Simulation summary

Au3AsS3Te [R3m] (on the lattice of Ag3AsS3Te) was studied in GGA-PBEsol, where its electronic density of states near the Fermi level (within about 0.2 eV) equals 0.408 states/eV per atom. Within BLYP, Zr$_3$W$_2$ [I4/mmm, tetragonal] (+0.8% uniaxial strain along [001]) is found to have an electronic density of states near the Fermi level (within about 0.2 eV) of 1.469 states/eV per atom.